{"compound": "reaction Mo((CH3)3CN)2(N(CH3)2)2* → Mo(CH3C(CH2)(CH3)N)((CH3)3CN)(N(CH3)2)2* + H* on Mo(111)", "method": "RPBE//rev-vdW-DF2", "remark": "this method puts whole depositions too far uphill", "ΔE_rxn (species adsorbed separately) [eV]": -0.26}